Calculated properties

crystal; space group; case; functional; result
LiBaB3S6; Cc; +3% biaxial strain in the (001) plane, other dimensions held; PET-OMat-S (machine-learned potential); "energy relative to the unstrained structure 7.599 meV/atom; average in-plane stress (σxx + σyy)/2 (tensile > 0) 1.585 GPa"
AlNi2As; No. 26; -3% (010) biaxial strain, out-of-plane dimension fixed; PET-OMat-S (machine-learned potential); "energy relative to the unstrained structure 26.78 meV/atom; average in-plane stress (σxx + σyy)/2 (tensile > 0) -11.40 GPa"
MgSiO3; C2/m; +3% biaxial strain in the (001) plane; rigid-ion Morse (force field); "energy relative to the unstrained structure 15.96 meV/atom; average in-plane stress (σxx + σyy)/2 (tensile > 0) 7.861 GPa"
Zn5Se2Te3; No. 160; -1% equibiaxial strain in (10-10); Stillinger-Weber (force field); "energy relative to the unstrained structure 1.862 meV/atom; average in-plane stress (σxx + σyy)/2 (tensile > 0) -1.168 GPa"
rock salt sodium bromide; No. 225; under uniaxial strain of +2% in the [001] direction; PBEsol+D3(BJ); "energy relative to the unstrained structure 1.556 meV/atom; uniaxial tensile stress (negative in compression) 0.988 GPa"
Mg2RbCsCl6; No. 187; -3% (0001) biaxial strain, out-of-plane dimension fixed; MACE-MPA-0 (machine-learned potential); "energy relative to the unstrained structure 6.076 meV/atom; average in-plane stress (σxx + σyy)/2 (tensile > 0) -1.276 GPa"
ZnCdS2; No. 115; +2.25% equibiaxial strain in (001); Stillinger-Weber (force field); "energy relative to the unstrained structure 8.556 meV/atom; average in-plane stress (σxx + σyy)/2 (tensile > 0) 2.689 GPa"
InTe; P63/mmc; -1.2% biaxial strain in the (0001) plane; PBE+D3(BJ); "energy relative to the unstrained structure 2.034 meV/atom; average in-plane stress (σxx + σyy)/2 (tensile > 0) -0.725 GPa"
bismuth tellurium chloride (BiTeCl); No. 186; +1% equibiaxial strain in (0001); DFT-LDA; "energy relative to the unstrained structure 0.833 meV/atom; average in-plane stress (σxx + σyy)/2 (tensile > 0) 0.511 GPa"
cobalt mononitride (CoN); No. 216; under uniaxial strain of -1.2% in the [111] direction; PET-OMAD-S (machine-learned potential); "energy relative to the unstrained structure 0.441 meV/atom; uniaxial tensile stress (negative in compression) -1.375 GPa"
AlGa2InP4; No. 8; +2% (010) biaxial strain, out-of-plane dimension fixed; PET-MAD-S 1.6 (machine-learned potential); "energy relative to the unstrained structure 9.459 meV/atom; average in-plane stress (σxx + σyy)/2 (tensile > 0) 3.376 GPa"
MoW6N7; No. 8; under uniaxial strain of +0.5% in the [010] direction; SevenNet-l3i5 (machine-learned potential); "energy relative to the unstrained structure 0.241 meV/atom; uniaxial tensile stress (negative in compression) 1.489 GPa"
silicon(IV) oxide (SiO2); No. 198; under uniaxial strain of +1.2% in the [110] direction; PET-OMat-S+D3(BJ) (machine-learned potential); "energy relative to the unstrained structure -5.776 meV/atom; uniaxial tensile stress (negative in compression) 1.030 GPa"
MoW2Nb; No. 6; +1.5% [100] uniaxial strain, lateral dimensions fixed; PET-MAD-S 1.6 (machine-learned potential); "energy relative to the unstrained structure 3.471 meV/atom; uniaxial tensile stress (negative in compression) 4.446 GPa"
Ge13Si; No. 160; +3% (10-10) biaxial strain, out-of-plane dimension fixed; GGA-PBEsol; "energy relative to the unstrained structure 19.86 meV/atom; average in-plane stress (σxx + σyy)/2 (tensile > 0) 4.384 GPa"
Mo4S5SeTe2; Cm; +0.75% biaxial strain in the (100) plane; rev-vdW-DF2; "energy relative to the unstrained structure 1.443 meV/atom; average in-plane stress (σxx + σyy)/2 (tensile > 0) 1.590 GPa"
antimony oxysulfide (Sb2OS2); -; two-dimensional crystal, uniaxially strained in-plane by +2.4%, normal to a shortest lattice vector; GGA-PBEsol; "energy relative to the unstrained structure 1.732 meV/atom; uniaxial membrane stress (negative in compression) 0.576 N/m"
D019 GaTi3; -; under +1.5% shear between [11-20] and [0001]; PET-OMat-S (machine-learned potential); "energy relative to the unstrained structure 0.633 meV/atom; τ_shear 0.872 GPa"
MoTe2; -; sheet, +3% uniaxial strain along a shortest lattice vector; MACE-MPA-0 (machine-learned potential); "energy relative to the unstrained structure 4.907 meV/atom; uniaxial membrane stress (negative in compression) 1.373 N/m"
TiNb2Mo5; Cm; -0.8% biaxial strain in the (001) plane; MACE-MPA-0 (machine-learned potential); "energy relative to the unstrained structure 2.508 meV/atom; average in-plane stress (σxx + σyy)/2 (tensile > 0) -3.100 GPa"
Sn2Cu3Ni3; No. 25; -1.2% equibiaxial strain in (001); PET-OMat-S (machine-learned potential); "energy relative to the unstrained structure 2.093 meV/atom; average in-plane stress (σxx + σyy)/2 (tensile > 0) -2.151 GPa"
Hf3N2; No. 160; +1.5% (0001) biaxial strain, out-of-plane dimension fixed; MACE-MPA-0 (machine-learned potential); "energy relative to the unstrained structure 9.588 meV/atom; average in-plane stress (σxx + σyy)/2 (tensile > 0) 7.131 GPa"
NiCoFe; No. 38; -1.5% equibiaxial strain in (001); MACE-MPA-0 (machine-learned potential); "energy relative to the unstrained structure 5.170 meV/atom; average in-plane stress (σxx + σyy)/2 (tensile > 0) -5.013 GPa"
GeSnO4; No. 14; +1.6% (001) biaxial strain, out-of-plane dimension fixed; PET-MAD-S 1.6 (machine-learned potential); "energy relative to the unstrained structure 7.665 meV/atom; average in-plane stress (σxx + σyy)/2 (tensile > 0) 6.899 GPa"